{"formula": "Rh(111) with one in four surface atoms substituted by Pt", "xc": "r²SCAN+rVV10", "remark": "the slab's magnetism may be an artefact; the added element's arrangement is assumed", "WF [eV]": 5.3}